At the r²SCAN level, an N dangling bond (backed by two Ga and one Al) with added F near the interface of Al2O3 on Al0.25Ga0.75N(0001) (1.3 Å into the Al0.25Ga0.75N from interface 2, the N face, (000-1), of Al0.25Ga0.75N against Al2O3) (remark: one site in one model; the site was built around H, so may be tight; a lower structure may be missing; the passivant doesn't stay bonded at the defect; the defect moves or rebonds away from this site; not checked against measurements) shows a binding energy of F relative to a free F atom (positive if bound), charge state -1 before and after binding of 2.91 eV, an E_bind(F) (isolated-atom reference, exothermic positive, E_F at midgap of Al₀.₂₅Ga₀.₇₅N) of 2.91 eV and a F binding energy relative to the gas-phase atom (positive when bound, electron chemical potential at the Al₀.₂₅Ga₀.₇₅N CBM) of 4.26 eV.
According to HISS, oxygen-vacancy–fluorine complex near the amorphous SiO₂/amorphous InGaZnO₄ interface (model no. 2) (distance from interface 2 into the amorphous SiO₂: 5.7 Å) (remark: one site in one model; a lower state of another sort isn't counted; not checked against measurements) has an energy required to remove the F atom to a free atom, with the Fermi level at the VBM of amorphous InGaZnO₄ of 3.69 eV and an E_bind of F (isolated-atom reference, positive = stable against loss of the atom), E_F at mid-gap of amorphous InGaZnO₄ of 5.46 eV.
At the r²SCAN level, an As dangling bond (backed by three Ga) with added F near the interface of HfO2 on GaAs(110) (0.9 Å into the GaAs from interface 1, the upper (110) face of GaAs against HfO2) (remark: one site in one model; the site was built around H, so may be tight; a lower structure may be missing; the passivant doesn't stay bonded at the defect; the defect moves or rebonds away from this site; not checked against measurements) shows a F BE w.r.t. isolated atom (Fermi level at GaAs VB maximum, positive = bound) of 4.66 eV, an E_bind(F) (isolated-atom reference, exothermic positive, E_F at midgap of GaAs) of 5.09 eV and a F binding energy relative to the gas-phase atom (positive when bound, electron chemical potential at the GaAs CBM) of 5.52 eV.
According to HISS, Sn_In with added F near the a-HfO₂/a-In₂O₃ interface (distance from interface 1 into the amorphous In₂O₃: 3.0 Å) (remark: one site in one model; includes a wider rearrangement of the stack; not checked against measurements) has a binding energy of F relative to a free F atom (positive if bound), charge state +2 before and after binding of 3.52 eV, an energy required to remove the F atom to a free atom, with the Fermi level at the VBM of amorphous In₂O₃ of 0.96 eV and an E_bind of F (isolated-atom reference, positive = stable against loss of the atom), E_F at mid-gap of amorphous In₂O₃ of 2.44 eV.